Simulation summary

When Zr vacancy in ZrS2 (space group P63mc) is calculated with r2SCAN+rVV10 with HSE06 band edges, the ZPL position for electron capture by a center of charge -1 is 0.98 eV, the relaxation energy for electron capture in charge state -1 is 0.32 eV, the average phonon energy for electron capture in charge state -1 is 29 meV, the lower-bound Huang-Rhys factor for capture of an electron by the defect with charge -1 is 11.3, the classical barrier for electron capture by multiphonon emission at a center of charge -1 is 0.33 eV and the peak emission energy Eem for electron capture at charge -1 (if radiative) is 0.66 eV.

We ran r2SCAN+U on the Cr–O exchange defect in alpha-Cr2O3 (charge: 0) (remark: ends as another defect, in which an exchanged atom lies far from the site that it was given) and found that its formation energy of a close antisite pair is 14.88 eV.

When the (001) surface of TaH (space group Cccm) (ending in Ta over H and, on the other side, ending in H over Ta) is calculated with r²SCAN, the average surface formation energy is 2.56 J/m^2 and the directionally averaged mean tensile surface stress f is 4.6 N/m.

When the V(Se) defect in rhombohedral ordered Mg0.5Zn0.5Se (space group R3m) (site 3a at 0 0 0.13) is calculated with HSE, the transition level (+2/0) above Ev is 1.83 eV and the transition level (+2/0) below Ec is 0.93 eV.

We ran r²SCAN on Sb migration by the interstitial mechanism in Si (space group Fd-3m) (diamond-cubic, charge +1) (remark: In r2SCAN a form with the displaced host atom further from the guest, or the host further rearranged, lies up to 0.3 eV below the lowest compact form) and found that its energy barrier for three-dimensional migration is 1.03 eV.

When a self-trapped hole (STH) in γ-InSe is calculated with r2SCAN+rVV10 (remark: no self-trapped carrier was found), the trapping energy E_trap is 0.00 eV.

When the neutral V(Mg) defect in columbite-type Nb2MgO6 (Mg-rich) is calculated with r²SCAN, the formation energy is 9.86 eV.

We ran HSE on a V(O)-V(Be) pair in wurtzite BeO (space group P63mc) and found that its pairing energy (positive means attraction) for (V(Be)–V(O)) (q = +2) formed from V(Be) (q = 0) + V(O) (q = +2) is 1.61 eV, its pairing energy (positive means attraction) for (V(Be)–V(O)) (q = +1) formed from V(Be) (q = -1) + V(O) (q = +2) is 2.69 eV, its pairing energy (positive means attraction) for (V(Be)–V(O)) (q = 0) formed from V(Be) (q = -2) + V(O) (q = +2) is 3.75 eV, its pairing energy (positive means attraction) for (V(Be)–V(O)) (q = -1) formed from V(Be) (q = -2) + V(O) (q = +1) is 2.25 eV and its pairing energy (positive means attraction) for (V(Be)–V(O)) (q = -2) formed from V(Be) (q = -2) + V(O) (q = 0) is 0.46 eV.